Simulation summary

r2SCAN+D3(BJ) predicts that orthorhombic Mo5B2P (Fmmm) has a density of states within about 0.4 eV of the Fermi level of 0.604 states/eV per atom. rVV10 predicts that neutral vanadium on the Se site (site 2 of 3) in monoclinic Mo3VS5Se3 (Pm) (24-atom cell) has a density of states within about 0.4 eV of the Fermi level of 0.245 states/eV per atom, a spin polarisation near the Fermi level of 3.46 %, a net spin moment of the cell of 0.784 μB and a largest spin moment on one atom of 0.522 μB.